Calculations on the reaction Ru(cymene)(chd)* → Ru(cymene)* + chd* on Ru(0001) precovered with 5.0 H per nm² (1.59 nm² cell, chd: 1,3-cyclohexadiene, cymene: p-cymene) with r2SCAN+rVV10//rev-vdW-DF2 (remark: the same calculation in rev-vdW-DF2 missed its lab check on clean surfaces' barriers; the search may have missed a lower arrangement of the layer; the path may rise further; only an estimate, as no saddle converged) yield an activation energy from the adsorbed reactant of 1.21 eV.